First-principles data

NbTaHf [P3m1] by r2SCAN meta-GGA => atomic volume 19 Å³ per atom
InAu2Ag4 [Cm] by DFT (PBEsol) => atomic volume 17 Å³ per atom